Simulation summary

At the r2SCAN meta-GGA level, monoclinic TaZrONS2 (space group P2_1, no. 4) shows a magnetization M of 0.0 Bohr magnetons per atom. According to r2SCAN meta-GGA, trigonal Mo2CrBa2KO9 (space group P-3m1, no. 164) has a magnetization M of 0.1 Bohr magnetons per atom. According to r2SCAN meta-GGA, rhombohedral ZnNaBr3 (space group R-3, no. 148) has a magnetization M of 0.0 Bohr magnetons per atom. At the r2SCAN+rVV10 level, monoclinic TaTiS4 (space group P2/m, no. 10) shows a magnetization M of 0.0 Bohr magnetons per atom. According to r2SCAN meta-GGA, monoclinic NbTa2YO6 (space group Cm, no. 8) has a magnetization M of 0.0 Bohr magnetons per atom. According to r2SCAN+rVV10, In3Te2Se2 (space group C2/m) has a magnetization M of 0.0 Bohr magnetons per atom. According to r2SCAN+U, WO3 (space group P63) has a magnetization M of 0.0 Bohr magnetons per atom. At the r2SCAN+rVV10 level, orthorhombic BiGaNaSb3 (space group Pnma, no. 62) shows a magnetization M of 0.0 Bohr magnetons per atom. According to r2SCAN meta-GGA, cubic TaO2 (tantalum dioxide) (space group Fm-3m, no. 225) has a magnetization M of 0.3 Bohr magnetons per atom. At the r2SCAN+U level, orthorhombic RuFeCs4O6 (space group Amm2, no. 38) (remark: the magnetic order is undecided) shows a magnetization M of 0.5 Bohr magnetons per atom. At the r2SCAN meta-GGA level, monoclinic HfCa3Si2O9 (space group P2_1/c, no. 14) shows a magnetization M of 0.0 Bohr magnetons per atom. According to r2SCAN+U, monoclinic LiCrTe2O6 (space group P2_1, no. 4) has a magnetization M of 0.0 Bohr magnetons per atom. At the HSE06 hybrid DFT level, orthorhombic Be3GeSiON4 (space group Imm2, no. 44) shows a magnetization M of 0.0 Bohr magnetons per atom. At the r2SCAN meta-GGA level, Hf3ZrC4 (space group Pm-3m) shows a magnetization M of 0.0 Bohr magnetons per atom. According to r2SCAN meta-GGA, orthorhombic Cr2Sr3O5 (space group Immm, no. 71) has a magnetization M of 0.0 Bohr magnetons per atom. According to r2SCAN meta-GGA, rhombohedral Fe9Sc2Ho (space group R-3m, no. 166) (remark: 4f moments left out) has a magnetization M of 1.6 Bohr magnetons per atom.